First-principles data

oxygen vacancy in amorphous indium–germanium oxide (In:Ge atomic ratio 5:1), average over sites by DFT (r2SCAN) (remark: a learned potential made the glass; not checked against measurements; the RPA puts such levels lower in energy; some of its traps are shallow in r2SCAN, and may ionise in a larger cell; leaves out sites that trap nothing; at some sites another trap is over 1 eV lower) -> charge-state transition level (2+/0) under the CBM -0.56 eV, energy separation E_C − E_T for the +2/0 transition, each charge state having made any downhill hop -0.70 eV, E_C − ε(+2/0), both charge states at one site -0.42 eV
zinc-blende InP in F-43m, Tc on In's site, net spin 1 μB at charge +1 and 0 μB at charge 0 by HISS (remark: such barriers missed their lab check, and real ones can be far lower) -> classical barrier for electron capture at charge state +1 (configuration-coordinate diagram) 2.40 eV, height of the crossing point above the initial-state minimum in the configuration coordinate diagram, hole capture at q = 0 0.33 eV, Marcus hole-capture barrier, q = 0 0.29 eV
HfZrO4 in Pc, N on O's site next to Sc on Hf's site, polar orthorhombic phase, Hf and Zr in alternate (001) planes, charge +1, spin 1/2, on the O site with 2 Hf and 1 Zr at a mean 2.11 Å, about C1 symmetry, nucleus: N with 1 O at 1.39 Å, 1 Sc at 2.08 Å and 1 Zr at 2.21 Å, part of the defect and with the most spin by hybrid DFT (HSE06) -> isotropic part of the nitrogen-14 hyperfine tensor 29.0 MHz, ¹⁴N anisotropic hyperfine constant b (A∥ = a + 2b) 39.7 MHz, ¹⁴N quadrupole coupling constant e²qQ/h -7.28 MHz, electric field gradient asymmetry parameter 0.49, integrated spin magnetization in the atom's Voronoi volume 0.777 electrons, PAW-sphere s spin population of the atom 0.020 electrons
cassiterite (SnO2), pair made of the O vacancy and substitutional Zn on the Sn site, charge +1, spin 1/2, about Cs symmetry, nucleus: Sn with 6 O at 1.99 to 2.17 Å, 2.17 Å from the atom with the most spin by DD-PBE0 on HSE06 geometries -> integrated spin magnetization in the atom's Voronoi volume -0.006 electrons
α-Al2O3 in R-3c, substitutional Tc on the Al site, net charge +2, spin quantum number 1, approx. C1 local symmetry by r2SCAN on HSE06 geometries -> net unpaired spin on all aluminum atoms combined 0.04 electrons, net unpaired spin on all oxygen atoms combined 0.43 electrons, net unpaired spin on all technetium atoms combined 1.52 electrons
bare β-Ga2O3(010), ordered monolayer of the sulfonic acid C8H18O3S (R-SO3H → RSO3* + H*, R = octyl, H* on a surface anion), 1.46 molecules per nm², 1 per cell by rev-vdW-DF2 (remark: this kind of calculation missed its lab check; such tilts were far too large) -> inclination of the molecular tails to the surface normal 90 degrees
CO loss from Ru(CH2CHCHCH2)(CO)3* to give Ru(CH2CHCHCH2)(CO)2* and CO* on Ru(0001) with a pre-existing adlayer of 7.5 CO per nm², surface cell area 1.59 nm² by harmonic transition-state theory on RPBE//rev-vdW-DF2 (remark: the saddle has no imaginary mode on a rigid slab; may be too fast, as any rise to the separated fragments isn't counted) -> log10 of the reactive sticking probability at 300 °C, assuming no blocking by the layer -15.0
amorphous indium gallium oxide with an atomic In:Ga ratio of 3:1, H atom (neighbours Ga at 1.56 Å (which has 3 O), In at 2.33 Å (5 O); nearest O at 2.52 and 2.66 Å) at an O vacancy holding one H (charge +1; as H on metal; the missing O was bonded to 2 In and 2 Ga; nearest metals Ga at 1.9 Å, In at 2.3 Å, Ga at 2.4 Å, In at 2.5 Å and Ga at 3.4 Å) by LAK on r2SCAN geometries (remark: such values missed their lab check, which had only other elements; a learned potential made the glass; the structure isn't a minimum in HSE06; includes a lasting rearrangement of the glass) -> ²H NMR quadrupolar coupling parameter C_Q 0.086 MHz, quadrupolar asymmetry parameter η_Q 0.08